First-principles data

| Compound | Symmetry | Functional | Intensity reflection coefficient at 450 nm [%] | Intensity reflection coefficient at 550 nm [%] | Intensity reflection coefficient at 633 nm [%] | Intensity reflection coefficient at 650 nm [%] |
|---|---|---|---|---|---|---|
| Ba1 Co4 P4 Y1 | P4/mmm | r2SCAN meta-GGA | 36 | 43 | 47 | 47 |
| B2 Ir2 Np1 Rh1 | Cmmm | r2SCAN meta-GGA | 49 | 53 | 55 | 55 |
| Ac1 O7 Rb2 Ta2 | I4/mmm | r2SCAN meta-GGA | 7 | 6 | 5 | 5 |
| Al1 Zn3 | Pmmm | r2SCAN meta-GGA | 80 | 75 | 89 | 91 |
| Ga1 La2 Pd4 Zn3 | P-4m2 | r2SCAN meta-GGA | 49 | 59 | 59 | 60 |
| YMg2Pt9 | R-3m | r2SCAN meta-GGA | 59 | 65 | 66 | 66 |
| Ag1 Au1 | Pmmn | r2SCAN meta-GGA | 48 | 81 | 88 | 89 |
| Hf3GeB | Cmcm | r2SCAN meta-GGA | 39 | 49 | 50 | 49 |
| Au2 Rh1 Y1 | I4/mmm | r2SCAN meta-GGA | 44 | 55 | 53 | 54 |
| As1 C2 Sc6 Se3 | C2/m | r2SCAN meta-GGA | 34 | 40 | 39 | 38 |
| Al2 La3 Ni1 O9 | P-3m1 | r2SCAN+U | 12 | 9 | 10 | 9 |
| Cu1 Mg3 Pt1 Y3 Zn1 | P-6 | r2SCAN meta-GGA | 56 | 63 | 63 | 63 |
| Ga1 Ni1 Rh1 V1 | I-4m2 | r2SCAN meta-GGA | 58 | 57 | 55 | 54 |
| Ba1 In9 Zn2 | P6/mmm | r2SCAN meta-GGA | 81 | 80 | 80 | 81 |
| Ga2 Pu1 | P6/mmm | r2SCAN meta-GGA | 52 | 50 | 51 | 51 |
| Cu1 La4 Pt3 | Pm | r2SCAN meta-GGA | 41 | 46 | 49 | 50 |